{"compound": "ZrSeHI", "system": "sheet", "method": "rev-vdW-DF2", "remark": "doubtful", "ionization potential (IP) [eV]": 4.68}
{"compound": "GeP", "system": "sheet, two layers, parallel, P over P", "method": "HISS", "ionization potential (IP) [eV]": 6.20}
{"compound": "GaTeSiAs", "system": "sheet, two layers, parallel, Te over Te", "method": "HSE06+D3", "remark": "doubtful", "ionization potential (IP) [eV]": 5.78}
{"compound": "VSe2H", "system": "sheet, two layers, parallel, Se over V", "method": "HSE06+D3", "ionization potential (IP) [eV]": 5.93}
{"compound": "SnAt2", "system": "sheet", "method": "LDA+SOC", "ionization potential (IP) [eV]": 5.19}
{"compound": "Sb2SSe2", "system": "sheet", "method": "MGGAC", "ionization potential (IP) [eV]": 5.73}
{"compound": "Po3Bi2", "system": "sheet, two layers, parallel, Po over Po", "method": "HSE06+D3", "ionization potential (IP) [eV]": 4.88}
{"compound": "NbS2H", "system": "sheet", "method": "rev-vdW-DF2", "ionization potential (IP) [eV]": 6.89}
{"compound": "BSe", "system": "sheet, two layers, turned 180°, Se over a hollow", "method": "DFT (LDA)", "ionization potential (IP) [eV]": 5.58}
{"compound": "PbZnSe2", "system": "sheet", "method": "hybrid DFT (HSE06)", "remark": "doubtful", "ionization potential (IP) [eV]": 3.34}
{"compound": "LaFI2", "system": "sheet", "method": "DFT (r2SCAN)", "ionization potential (IP) [eV]": 6.79}
{"compound": "CaMgSbI", "system": "sheet, two layers, turned 180°, I over I", "method": "DFT (LDA)", "ionization potential (IP) [eV]": 5.39}